Computed values

amorphous HfO2 with 6.7 F atoms/nm², surface Hf atom (bonded to 4 O and 2 F, and to F of the adsorbate; 3.2 Å below the adsorbate-free surface's top heavy atom) beside intact adsorbed SiF4, adsorption density 0.84 nm⁻²; PBEsol ΔSCF on r2SCAN+rVV10 geometries (remark: its lab check passed, but had no case like this; one small patch, and a learned potential made the glass; the surface is metastable, as it has a lower form; its calibration, in a metal, may not carry over; a bond of the surface opens; less sure for a transition metal in a compound); E_B(Hf 4f7/2) (adsorbate-free surface E_vac = 0, calibrated to one experimental line): 22.50 eV